First-principles data

compound & space group & case & theory & electron mobility along the highest-mobility axis (full matrix elements) [cm²/(V s)] & weighted electron mobility μ(m*$_{DOS}$/m$_{e}$)^(3/2) [cm²/(V s)] & momentum relaxation time τ$_{m}$ of electrons [fs] & n-type Seebeck coefficient magnitude predicted by that model for 10¹⁸ carriers/cm³ [μV K⁻¹] & share of electron resistivity from LA and TA phonon scattering (nearest 5%) [%] & electron density-of-states effective mass (HSE06) [m_e] \\
\hline
BeTe (beryllium telluride) & F$\bar{4}$3m, no. 216 & carriers: electrons & PBEsol, with HSE06's band energies & 390 & 390 & 83 & 430 & 35 & 0.99 \\
AlGeO$_{3}$ & C2/m, no. 12 & carriers: electrons & PBEsol, with HSE06's band energies & 47 & 29 & 18 & 420 & 10 & 0.83 \\